[HISS] Li2UBr6 [No. 163], free-standing 2D crystal, 1L (remark: not the ground state; doubtful): theoretical E_gap = 4.4 eV
[r2SCAN] V8Mo [I4/mmm], (100) surface, 8.9 Å film: N(E) within ~0.2 eV of EF = 1.092 states/eV per atom
[mBJ] Al2CS [No. 115], Ge_C defect, site fraction 1/8: theoretical E_LUMO − E_HOMO = 0.584 eV
[r2SCAN] Nb5AlSn2 [No. 140], (101) surface plane, 4.6 Å slab: work function Φ = 4.1 eV
[PBEsol] tetragonal GeP, (110) surface plane, 5.0 Å slab: work function Φ = 5.0 eV
[r2SCAN] ZnIrF6 [No. 148], Ir_Zn× defect, 32-atom cell, chemical potentials of the pure elements: defect formation enthalpy ΔHf = 3.9 eV
[MEAM (force field)] NiCu [Pnma], (100) surface, 7.0 Å film: surface energy per unit area = 1.6 J m-2
[r2SCAN+rVV10] Rb2MgCl2Br2 [No. 139], (100) surface plane, 12.5 Å slab: ionisation energy = 6.0 eV
[r2SCAN] CsRbMg2Bi2 [P4mm]: lattice parameter along the a axis = 5.007 Å, c-axis lattice parameter = 8.987 Å
[PET-OMat-S (machine-learned potential)] ZrMnPt2 [No. 139], Pt_Zr× defect, 32-atom cell, chemical potentials of the pure elements: defect formation enthalpy ΔHf = 1.1 eV
[r2SCAN] In4GaAs4Sb [I-4m2], (100) surface, 6.5 Å film: theoretical E_gap = 0.3 eV
[optPBE-vdW] Mg2C3 [No. 58], Y_Mg defect, site fraction 1/16: energy of substitution = 0.1 eV